Within r2SCAN+rVV10, Sr$_{2}$Rh$_{3}$PdBi$_{4}$ (P-4m2, no. 115) is found to have an ε$_{2}$ at 0.5 eV excluding the intraband (Drude) term of 56, an ε$_{2}$ at 0.75 eV excluding the intraband (Drude) term of 46, an ε$_{2}$ at 1 eV excluding the intraband (Drude) term of 32, an ε$_{2}$ at 1.25 eV excluding the intraband (Drude) term of 22, an ε$_{2}$ at 1.5 eV excluding the intraband (Drude) term of 13 and an ε$_{2}$ at 2 eV excluding the intraband (Drude) term of 9.4.
Ag$_{5}$In$_{2}$O$_{6}$ (P-31m, no. 162) was studied in r2SCAN, where its ε$_{2}$ at 0.5 eV excluding the intraband (Drude) term equals 11, its ε$_{2}$ at 0.75 eV excluding the intraband (Drude) term equals 4.0, its ε$_{2}$ at 1 eV excluding the intraband (Drude) term equals 2.2, its ε$_{2}$ at 1.25 eV excluding the intraband (Drude) term equals 2.7, its ε$_{2}$ at 1.5 eV excluding the intraband (Drude) term equals 1.9 and its ε$_{2}$ at 2 eV excluding the intraband (Drude) term equals 2.3.